Calculated properties

compound & space group & system & functional & remark & formation energy from the elements [eV atom⁻¹] \\
\hline
NiP2SnSe6 & C2 & sheet, 1 layer & DFT (PBEsol) & doubtful: it includes the strain energy of another functional's geometry & -0.1 \\
Cs2GeF6 & Fm-3m & - & DFT (PBE) & - & -2.8 \\